DFT (r2SCAN) gives the V_Rh–N complex in rhodium aluminide (RhAl) (No. 221) (N neighbouring 4 Al and 1 Rh, vacancy creation included, N from NH3 precursor giving off H2, Rh removed to its elemental phase) (remark: not checked against measurements) a solution energy without ZPE correction of 3.52 eV and a ZPE-corrected solution energy of 3.10 eV.